Simulation summary

- clean TiN (100) facet, reaction Ru(EtCp)2 → C14H17Ru* + H* (by C-H scission, on the surface's metal atoms; Ru(EtCp)2 = bis(ethylcyclopentadienyl)ruthenium) at a full inhibitor layer of benzaldehyde (bound by benzaldehyde → benzaldehyde*; 2.2 per nm²), 10 Pa gas pressure, 1.78 nm² cell: transition-state theory on optB88-vdW//r2SCAN+rVV10 (remark: not checked against measurements; from a constrained structure, not a true saddle; with estimated vibrations) Arrhenius parameter Ea for the rate constant from the adsorbed state at 250 °C 1.65 eV, log10 of the first-order rate constant for reaction of the adsorbed species, in s⁻¹, at 250 °C -2.4, log10 of the reactive sticking coefficient at 250 °C -11.6